At the optB88-vdW level, Sn substituting for Hf (10-fold site) in Hf3Te2 [I4/mmm] (1 in 15) shows a density of electronic states g(E) within roughly 0.4 eV on either side of the Fermi level of 0.534 states/eV per atom. According to r2SCAN+D3(BJ)-ATM+SOC, Hf2NbSnS8 [P2/m] has a density of electronic states g(E) within roughly 0.4 eV on either side of the Fermi level of 0.262 states/eV per atom. According to PET-OMAD-S (machine-learned potential), a substitutional vanadium impurity at the Pt site in Cr3Si-type Ti3Pt (1 in every 8 substituted) has an energy of substitution of 3.02 eV. At the TASK level, a neutral Ag antisite on the Ca site (AgCa) in Ca2LaAgF8 [I4/mmm] (cell size N_atoms = 24) shows a total spin magnetic moment of the cell of 0.999 μB and a largest on-site spin moment of 0.283 μB. According to GGA-PBEsol, Mn4Co3Ni [I4/mmm] has a density of electronic states g(E) within roughly 0.2 eV on either side of the Fermi level of 0.867 states/eV per atom, a spin polarization near the Fermi level of 62.51 %, a Voigt–Reuss–Hill shear modulus of 106.2 GPa, a VRH-averaged elastic modulus E of 271.7 GPa, a C11 of 361.6 GPa and a C12 of 105.0 GPa. According to MACE-MPA-0 (machine-learned potential), Ti3SiO8 [Immm] has a Voigt–Reuss–Hill shear modulus of 118.2 GPa, a VRH-averaged elastic modulus E of 300.8 GPa, an isotropic Poisson ratio (VRH) of 0.272, a polycrystalline longitudinal sound velocity of 9.515 km s⁻¹, a polycrystalline transverse sound velocity of 5.323 km s⁻¹ and a Debye temperature from elastic constants of 820.5 K. According to r²SCAN, the (100) surface of KGdTe4 [P4/nbm] (6.7 Å film) has an E_vac − E_CBM of 4.05 eV. According to TASK, the (001) facet of AlP [P4_2/mnm] (15.6 Å thick) has a computed smallest valence-to-conduction band gap at the same k-point of 2.771 eV. When bulk AlP (zincblende, F-43m) is measured, the smallest direct gap is 3.62 eV (300 K, excitonic gap, photoluminescence).